| formula | space group | theory | remark | average volume per atom [Å³/atom] |
|---|---|---|---|---|
| Pb2NbO4 | I4/mmm | r²SCAN | doubtful: two programs disagree under PBEsol | 15.1 |